Calculated properties

Task: estimate the RPBE at r²SCAN's lattice result for the H-vacancy pair (H_i–Va_P) in zinc-blende gallium(III) phosphide (F-43m) (defect charge 0, point group C2v) (remark: the cell may be too small; may depend on the cell's size and k-points).
Answer: average H–Ga bond length over 2 bonds to the defect H 1.833 Å